MgTiIr2 (Fm-3m) was studied in r²SCAN, where its Mg root mean square displacement (1D RMSD) at 0 K equals 0.047 angstrom, its Ti root mean square displacement (1D RMSD) at 0 K equals 0.038 angstrom and its Ir root mean square displacement (1D RMSD) at 0 K equals 0.027 angstrom. Within r²SCAN, CuRu2O6 (P4_2/mnm) is found to have a Cu root mean square displacement (1D RMSD) at 0 K of 0.038 angstrom, a Ru root mean square displacement (1D RMSD) at 0 K of 0.030 angstrom and an O root mean square displacement (1D RMSD) at 0 K of 0.055 angstrom. Within r²SCAN, spinel CuRh2S4 is found to have a Cu root mean square displacement (1D RMSD) at 0 K of 0.046 angstrom, a Rh root mean square displacement (1D RMSD) at 0 K of 0.035 angstrom and a S root mean square displacement (1D RMSD) at 0 K of 0.046 angstrom. ZrGe2 (Cmcm) was studied in r²SCAN, where its Zr root mean square displacement (1D RMSD) at 0 K equals 0.034 angstrom and its Ge root mean square displacement (1D RMSD) at 0 K equals 0.039 angstrom. Within r²SCAN, CaZn2As2 (P-3m1) is found to have a Ca root mean square displacement (1D RMSD) at 0 K of 0.053 angstrom, a Zn root mean square displacement (1D RMSD) at 0 K of 0.048 angstrom and an As root mean square displacement (1D RMSD) at 0 K of 0.041 angstrom. Within r²SCAN, SnP3 (R-3m) is found to have a Sn root mean square displacement (1D RMSD) at 0 K of 0.040 angstrom and a P root mean square displacement (1D RMSD) at 0 K of 0.052 angstrom. Within r2SCAN+rVV10, NaLaSe2 (R-3m) is found to have a Na root mean square displacement (1D RMSD) at 0 K of 0.076 angstrom, a La root mean square displacement (1D RMSD) at 0 K of 0.038 angstrom and a Se root mean square displacement (1D RMSD) at 0 K of 0.045 angstrom. Within r2SCAN+rVV10, CmTeCl (P4/nmm) is found to have a Cm RMS displacement per Cartesian direction at 0 K of 0.032 angstrom, a Te root mean square displacement (1D RMSD) at 0 K of 0.037 angstrom and a Cl root mean square displacement (1D RMSD) at 0 K of 0.053 angstrom. Within r²SCAN, ZrTiO4 (P2/c) is found to have a Zr root mean square displacement (1D RMSD) at 0 K of 0.033 angstrom, a Ti root mean square displacement (1D RMSD) at 0 K of 0.037 angstrom and an O root mean square displacement (1D RMSD) at 0 K of 0.053 angstrom. Within r²SCAN, GaAlO3 (R32) is found to have a Ga root mean square displacement (1D RMSD) at 0 K of 0.035 angstrom, an Al root mean square displacement (1D RMSD) at 0 K of 0.042 angstrom and an O root mean square displacement (1D RMSD) at 0 K of 0.048 angstrom. Within r²SCAN, perovskite LaZrO2N is found to have a La root mean square displacement (1D RMSD) at 0 K of 0.036 angstrom, a Zr root mean square displacement (1D RMSD) at 0 K of 0.033 angstrom, an O root mean square displacement (1D RMSD) at 0 K of 0.059 angstrom and a N root mean square displacement (1D RMSD) at 0 K of 0.060 angstrom. MgV(CO3)2 (R-3) was studied in r2SCAN+U, where its Mg root mean square displacement (1D RMSD) at 0 K equals 0.050 angstrom, its V root mean square displacement (1D RMSD) at 0 K equals 0.039 angstrom, its C root mean square displacement (1D RMSD) at 0 K equals 0.048 angstrom and its O root mean square displacement (1D RMSD) at 0 K equals 0.055 angstrom. Within r²SCAN, Li4Ga3Si3O12Br (P-43n) is found to have a Li root mean square displacement (1D RMSD) at 0 K of 0.087 angstrom, a Ga root mean square displacement (1D RMSD) at 0 K of 0.039 angstrom, a Si root mean square displacement (1D RMSD) at 0 K of 0.042 angstrom, an O root mean square displacement (1D RMSD) at 0 K of 0.057 angstrom and a Br root mean square displacement (1D RMSD) at 0 K of 0.054 angstrom. Ti3AlC2 (P63/mmc) was studied in r²SCAN, where its Ti root mean square displacement (1D RMSD) at 0 K equals 0.036 angstrom, its Al root mean square displacement (1D RMSD) at 0 K equals 0.056 angstrom and its C root mean square displacement (1D RMSD) at 0 K equals 0.050 angstrom. Na2Al(OH)4Cl (P4/nmm) was studied in r²SCAN, where its Na root mean square displacement (1D RMSD) at 0 K equals 0.071 angstrom, its Al root mean square displacement (1D RMSD) at 0 K equals 0.052 angstrom, its O root mean square displacement (1D RMSD) at 0 K equals 0.068 angstrom, its H root mean square displacement (1D RMSD) at 0 K equals 0.147 angstrom and its Cl root mean square displacement (1D RMSD) at 0 K equals 0.064 angstrom. CdBe4Te5 (I-4m2) was studied in r2SCAN+rVV10, where its Cd root mean square displacement (1D RMSD) at 0 K equals 0.045 angstrom, its Be root mean square displacement (1D RMSD) at 0 K equals 0.071 angstrom and its Te root mean square displacement (1D RMSD) at 0 K equals 0.038 angstrom. Within r2SCAN+U, NiPtIrO6 (P-31c) is found to have a Ni root mean square displacement (1D RMSD) at 0 K of 0.041 angstrom, a Pt root mean square displacement (1D RMSD) at 0 K of 0.025 angstrom, an Ir root mean square displacement (1D RMSD) at 0 K of 0.026 angstrom and an O root mean square displacement (1D RMSD) at 0 K of 0.052 angstrom. Within r²SCAN, antiperovskite Y3SnC is found to have an Y root mean square displacement (1D RMSD) at 0 K of 0.039 angstrom, a Sn root mean square displacement (1D RMSD) at 0 K of 0.039 angstrom and a C root mean square displacement (1D RMSD) at 0 K of 0.058 angstrom. SrMgNiF6 (P-31c) was studied in r2SCAN+U, where its Sr root mean square displacement (1D RMSD) at 0 K equals 0.042 angstrom, its Mg root mean square displacement (1D RMSD) at 0 K equals 0.052 angstrom, its Ni root mean square displacement (1D RMSD) at 0 K equals 0.042 angstrom and its F root mean square displacement (1D RMSD) at 0 K equals 0.065 angstrom. Within r²SCAN, LiDyO2 (Pnma) is found to have a Li root mean square displacement (1D RMSD) at 0 K of 0.083 angstrom, a Dy root mean square displacement (1D RMSD) at 0 K of 0.030 angstrom and an O root mean square displacement (1D RMSD) at 0 K of 0.055 angstrom. ThFe4P12 (Im-3) was studied in r²SCAN, where its Th root mean square displacement (1D RMSD) at 0 K equals 0.030 angstrom, its Fe root mean square displacement (1D RMSD) at 0 K equals 0.033 angstrom and its P root mean square displacement (1D RMSD) at 0 K equals 0.042 angstrom. Within r²SCAN, CaMnOSe (Cmc2_1) is found to have a Ca root mean square displacement (1D RMSD) at 0 K of 0.051 angstrom, a Mn root mean square displacement (1D RMSD) at 0 K of 0.050 angstrom, an O root mean square displacement (1D RMSD) at 0 K of 0.059 angstrom and a Se root mean square displacement (1D RMSD) at 0 K of 0.044 angstrom. NbMnSi (P-62m) was studied in r²SCAN, where its Nb root mean square displacement (1D RMSD) at 0 K equals 0.033 angstrom, its Mn root mean square displacement (1D RMSD) at 0 K equals 0.039 angstrom and its Si root mean square displacement (1D RMSD) at 0 K equals 0.044 angstrom. Within r²SCAN, Cu2IrO5 (C2/c) is found to have a Cu root mean square displacement (1D RMSD) at 0 K of 0.039 angstrom, an Ir root mean square displacement (1D RMSD) at 0 K of 0.026 angstrom and an O root mean square displacement (1D RMSD) at 0 K of 0.054 angstrom.